Calculated properties

GGA-PBE predicts that a 2D sheet of HfTe4W has a work function φ of 5.0 eV.

GGA-PBEsol predicts that FeB-type titanium monosilicide (ε = +3% along [100], all other strain components zero) has a mean NN distance of 2.479 angstrom, a d_min(Si–first shell) of 2.402 angstrom and a largest Si–ligand distance in the first coordination shell of 2.787 angstrom.

SevenNet-0 (machine-learned potential) gives CuNiRu (space group P3m1) (remark: without LO-TO splitting) a top zone-centre optical mode of 260 cm^-1.

GGA-PBEsol predicts that Hf3Nb2O10 (space group I4/mmm) has a ΔH_f of -3.1 eV/atom.